Na$_4$IrGe (sodium iridium germanide) (space group #97) | r²SCAN | phonon-limited electrical resistivity at 300 K in the lowest-resistivity direction: 3.50 μΩ·cm | resistivity anisotropy ρ$_{max}$/ρ$_{min}$: 5.25 | ρ$_{ph}$(77 K) from Ziman's formula with r2SCAN: 1.37 μΩ·cm | temperature coefficient of the phonon-limited resistivity at 300 K in r2SCAN: 0.356 % per K | electron transport lifetime τ$_{tr}$ at 300 K (Drude model, r2SCAN): 52.4 fs | plasma energy ħω_p (r2SCAN): 3.50 eV
K$_2$Ti$_5$C$_3$O$_4$ (space group #166) | r²SCAN | phonon-limited electrical resistivity at 300 K in the lowest-resistivity direction: 17.95 μΩ·cm | resistivity anisotropy ρ$_{max}$/ρ$_{min}$: 339.47 | ρ$_{ph}$(77 K) from Ziman's formula with r2SCAN: 1.40 μΩ·cm | temperature coefficient of the phonon-limited resistivity at 300 K in r2SCAN: 0.477 % per K | electron transport lifetime τ$_{tr}$ at 300 K (Drude model, r2SCAN): 13.7 fs | plasma energy ħω_p (r2SCAN): 3.64 eV